Q: What does GGA-PBEsol give for the band of the antisymmetric Ge-H stretch of GeH3 bonded to Si (one mode per cell) at the reacting site before the step GeH3* → GeH* + H2(g) (at two bonded surface atoms (Si-GeH3 and Si-H)) on otherwise H-covered Si(110) (1.3 nm² cell) (remark: not checked against measurements)?
A: The infrared intensity (per cell, field normal to the surface) is 0.0 km/mol.